Calculations on BaGa2Se2Te2 (Cccm) with PBEsol yield a softest optical mode frequency at q = 0 (negative if unstable) of 25.31 1/cm.
With r2SCAN, we obtain for 2H-SrNiO3 (under biaxial strain of +2.4% in the (11-20) plane) (remark: doubtful) an electron effective mass m* of 1.45 m₀.